First-principles data

We ran r2SCAN on the recoil ejection of MoF from the surface of F-modified Mo(110) (7.2 F nm⁻² added to the bare surface) (kick along the outward normal to the group MoF as a whole with ligands that it shared with its neighbours, which has 10 Mo-Mo, 1 Mo-F and 2 F-Mo bonds to the surface and whose Mo lies 1.40 Å below the highest atom, 0.84 nm² cell at 0 K) and found that its mean length of its Mo-Mo bonds to the surface (before the kick) is 2.89 Å, its length of its Mo-F bond to the surface (before the kick) is 2.35 Å, its mean length of its F-Mo bonds to the surface (before the kick) is 2.23 Å, its Mo-F bond length within the group (before the kick) is 2.34 Å, its total Bader charge of the group (before the kick) is -0.37 e and its Bader charge of the kicked Mo (before the kick) is 0.35 e.